- wurtzite BeO alloyed with Mg at 50% of the cation sites, unstressed, disorder represented by a single Be₂₄Mg₂₄O₄₈ quasirandom cell: r²SCAN+rVV10 mean basal-plane Born effective charge of Be (⊥ c) 1.81 e, mean Born effective charge of beryllium parallel to the c axis 1.84 e, mean basal-plane Born effective charge of Mg (⊥ c) 1.86 e, mean Born effective charge of magnesium parallel to the c axis 2.02 e, mean basal-plane Born effective charge of O (⊥ c) -1.83 e, mean Born effective charge of oxygen parallel to the c axis -1.93 e
- P21/c monoclinic phase of ZrO₂ with Be dopants at 9.38% of cation sites and charge-neutralizing O vacancies at 4.69% of sites, unstressed, disorder represented by a single Zr₂₉Be₃O₆₁ quasirandom cell: r²SCAN+rVV10 mean Z* of Be 2.03 e, mean Z* of Zr 5.19 e, mean Z* of O -2.57 e
- polar orthorhombic (Pca21) ZrO2 with Be on 3.12% of the cation sites and compensating vacancies on 1.56% of the O sites, (001) film at +2% biaxial strain, one quasi-random Zr31BeO63 cell: r²SCAN+rVV10 mean Z* of Be 1.96 e, mean Z* of Zr 5.35 e, mean Z* of O -2.66 e
- Hf₀.₅Zr₀.₅O₂ in the tetragonal P42/nmc structure with Be replacing 6.25% of the cations, charge-balanced by vacancies on 3.12% of the O sites, unstressed, disorder represented by a single Hf₁₅Zr₁₅Be₂O₆₂ quasirandom cell: r²SCAN+rVV10 mean Z* of Be 2.01 e, mean Z* of Hf 5.19 e, mean Z* of Zr 5.31 e, mean Z* of O -2.61 e